{"formula": "WMo3S2Te6", "sg": "P-6m2", "case": "I substituting for S, 1 in 6", "xc": "DFT-PBEsol", "remark": "doubtful: it includes the strain energy of another functional's geometry", "substitutional energy [eV]": 1.04}
{"formula": "GeSi2O6", "sg": "#5", "case": "antimony-on-germanium substitution, 1 out of 4", "xc": "DFT (LDA)", "remark": "doubtful: it includes the strain energy of another functional's geometry", "substitutional energy [eV]": 2.61}
{"formula": "ZrTiSi2", "sg": "Pmc21", "case": "As substituting for Si (next to 2 Si, 3 Ti and 4 Zr), 1 in 16", "xc": "MACE-MPA-0 (machine-learned potential)", "substitutional energy [eV]": 0.15}
{"formula": "In3Al5P8", "sg": "Cm", "case": "Hg substituting for Al (site 4 of 5), 1 in 10", "xc": "PBE+D3(BJ)", "remark": "doubtful: it includes the strain energy of another functional's geometry", "substitutional energy [eV]": 2.30}